Simulation summary

amorphous InZnO_x (In/Zn = 5/1), O atom (of a hydroxyl; neighbours Zn at 1.98 Å (which has 4 O), Zn at 2.12 Å (5 O), In at 2.21 Å (6 O); H at 1.026 Å; 1.03 Å from the defect) at interstitial H (charge +1; as a hydroxyl; nearest metals Zn at 2.5 Å, Zn at 2.5 Å, In at 2.7 Å, In at 2.7 Å and In at 2.8 Å), 1 eV broadening, energy scale calibrated to ZnO's measured peak
functional: r2SCAN with half a core hole
remark: not checked against measurements; a learned potential made the glass
peak cross-section of the O K-edge absorption (1st of 3 peaks): 0.85 Mb
peak cross-section of the O K-edge absorption (2nd of 3 peaks): 0.87 Mb
peak cross-section of the O K-edge absorption (3rd of 3 peaks): 1.59 Mb

amorphous GaZnO_x (Ga/Zn = 5/1), O atom (neighbours Ga at 1.87 Å (which has 4 O), Ga at 1.87 Å (4 O), Ga at 1.92 Å (4 O)), defect-free, quenched sample 8, 1 eV broadening, energy scale calibrated to ZnO's measured peak
functional: r2SCAN with a full core hole
remark: not checked against measurements; a learned potential made the glass
peak cross-section of the O K-edge absorption (the only peak): 1.78 Mb